First-principles data

mono-H-terminated Si(111), one H per top-layer Si, etch step (*Si)GeI3 + I2(g) → *SiI + GeI4(g) (I2 breaking the last Ge-Si back bond), 1.15 nm² surface cell / r2SCAN+rVV10 / Si-I distance of the newly formed bond in the product 2.48 Å
β-Si3N4(0001) with 6.0 NH2 and 6.0 NH per nm², etch step (*N)2(*NH)Si(NH2) + HI(g) → (*N)2(*NH)SiI + NH3(g) (HI replacing NH2), 1.50 nm² cell / r2SCAN+rVV10 / Si-I distance of the newly formed bond in the product 2.55 Å